{"compound": "AlCu", "space_group": "Cm, No. 8", "method": "r2SCAN", "spectral extent of optical hyperbolicity [eV]": 0.00, "average interband ε₂ between 800 and 2500 nm": 55}
{"compound": "Zn₃TiMg₂", "space_group": "P4/mmm, No. 123", "method": "r2SCAN", "spectral extent of optical hyperbolicity [eV]": 0.00, "average interband ε₂ between 800 and 2500 nm": 48}
{"compound": "CaScPt2Ga2", "space_group": "P-3m1", "method": "r2SCAN", "spectral extent of optical hyperbolicity [eV]": 0.19, "average interband ε₂ between 800 and 2500 nm": 17}
{"compound": "InPd₄La₂Ge₃", "space_group": "P4̄m2, No. 115", "method": "r2SCAN", "spectral extent of optical hyperbolicity [eV]": 0.00, "average interband ε₂ between 800 and 2500 nm": 29}
{"compound": "Ga₂Co₃Mn₃", "space_group": "Pmmm, No. 47", "method": "r2SCAN", "spectral extent of optical hyperbolicity [eV]": 0.00, "average interband ε₂ between 800 and 2500 nm": 39}
{"compound": "AlSr₂Ge", "space_group": "Amm2, No. 38", "method": "r2SCAN", "spectral extent of optical hyperbolicity [eV]": 0.34, "average interband ε₂ between 800 and 2500 nm": 8.7}
{"compound": "ordered BaMg₀.₅Zn₁.₅", "space_group": "Cmcm, No. 63", "method": "r2SCAN", "spectral extent of optical hyperbolicity [eV]": 0.00, "average interband ε₂ between 800 and 2500 nm": 28}
{"compound": "IrNiSc₂", "space_group": "P4/mmm, No. 123", "method": "r2SCAN", "spectral extent of optical hyperbolicity [eV]": 0.00, "average interband ε₂ between 800 and 2500 nm": 34}
{"compound": "InSb₃", "space_group": "Amm2, No. 38", "method": "r2SCAN+rVV10", "spectral extent of optical hyperbolicity [eV]": 0.41, "average interband ε₂ between 800 and 2500 nm": 52}
{"compound": "Pt₃B", "space_group": "Imm2, No. 44", "method": "r2SCAN", "spectral extent of optical hyperbolicity [eV]": 0.00, "average interband ε₂ between 800 and 2500 nm": 39}
{"compound": "ZrZn3", "space_group": "P63/mmc", "method": "r2SCAN", "spectral extent of optical hyperbolicity [eV]": 0.00, "average interband ε₂ between 800 and 2500 nm": 31}
{"compound": "IrNb₂Ta₃", "space_group": "Cmmm, No. 65", "method": "r2SCAN", "spectral extent of optical hyperbolicity [eV]": 0.00, "average interband ε₂ between 800 and 2500 nm": 55}
{"compound": "Al₅Rh₂Y", "space_group": "Immm, No. 71", "method": "r2SCAN", "spectral extent of optical hyperbolicity [eV]": 0.00, "average interband ε₂ between 800 and 2500 nm": 37}
{"compound": "Au₂Cu₅Ge", "space_group": "I4/mmm, No. 139", "method": "r2SCAN", "spectral extent of optical hyperbolicity [eV]": 0.00, "average interband ε₂ between 800 and 2500 nm": 30}
{"compound": "Cu₃NiY₃", "space_group": "C2/m, No. 12", "method": "r2SCAN", "spectral extent of optical hyperbolicity [eV]": 0.00, "average interband ε₂ between 800 and 2500 nm": 40}
{"compound": "Ni2Zn", "space_group": "P-3m1", "method": "r2SCAN", "spectral extent of optical hyperbolicity [eV]": 0.00, "average interband ε₂ between 800 and 2500 nm": 51}